DFT results

- MgPb3S3Se (Cm): HSE06 formation energy per atom -0.8 eV/atom
- (11$\bar{2}$0) Y$_{4}$Ag$_{2}$InGa surface (R$\bar{3}$m, #166), 5.1 Å thick film: LDA theoretical energy band gap 0.0 eV
- chalcopyrite AgGaTe$_{2}$, Ge$_{Te}$ center, 1 out of 16: PBEsol theoretical energy gap between occupied and unoccupied states 0.035 eV
- Ti5Te4 (I4/m), (101) surface, 10.3 Å film: HSE06 theoretical energy band gap 0.0 eV
- Ga3BN3P (P3m1), (11-20) surface, 4.8 Å film: r²SCAN conduction band minimum below the vacuum level 4.2 eV
- (101) Ti$_{3}$ZnAl$_{2}$ surface (P4/mmm, #123), 10.8 Å thick film: PBEsol surface formation energy 2.2 J/m2
- GdO$_{2}$ (C2/m, #12): HSE06 magnetization M 2.3 μ_B/atom
- HfPd$_{8}$Al$_{2}$ (Immm, #71), neutral Hf$_{i}$ center, 33-atom supercell: HSE06 DOS within ~0.4 eV of E$_{F}$ 0.232 states/eV per atom
- InGaTe3 (C2), (100) surface, 12.8 Å film: HSE06 average nearest-neighbor distance 2.666 angstrom, slab thickness between the outermost nuclei 12.39 angstrom, separation of the closest pair of atoms 2.555 angstrom
- MnPd2O6 (P-31m): r2SCAN+rVV10 stiffness matrix element C33 50.43 GPa, stiffness matrix element C44 19.37 GPa, highest spin moment of any atom 2.876 μ_B, Poisson's ratio (Voigt–Reuss–Hill average) 0.239
- MgYAlGe2 (P3m1), (11-20) surface, 8.5 Å film: HSE06 theoretical energy band gap 0.4 eV
- Ti$_{3}$Al (I4/mmm, #139), neutral B$_{i}$ center, supercell of 36 atoms, under titanium-rich conditions: HSE06 (remark: doubtful: it includes the strain energy of another functional's geometry) ΔE$_{f}$ -0.4 eV
- (010) InCu$_{3}$O$_{2}$ surface (Cmce, #64), 11.0 Å thick film: PBEsol surface formation energy 0.2 J/m2
- Sr$_{2}$NiAuN (P4/mmm, #123), neutral V$_{N}$ center, 30-atom supercell: PBEsol+DMFT maximum long-time d-shell magnetic moment in the paramagnetic phase 0.020 μ_B, maximum short-time (τ = 0) d-shell moment 0.650 μ_B
- (100) LaRhNiSnSb surface (P4/nmm, #129), 4.4 Å thick film: HSE06 (remark: doubtful) workfunction 4.0 eV
- OsAlO$_{4}$ (P2$_{1}$/c, #14): HSE06 magnetization M 0.2 μ_B/atom